First-principles data

(11-20)-oriented InGa4NAs4 surface (space group R3m), 5.9 Å thick film by PET-MAD-S 1.6 (machine-learned potential) → surface energy 0.71 J/m²